Computed values

WAlC2 (P3m1) by PBEsol -> energy of formation 0.35 eV per atom